Simulation summary

Ag₂In₅ (space group C2/m, monoclinic) by hybrid DFT (HSE06) => computed band gap 0.00 eV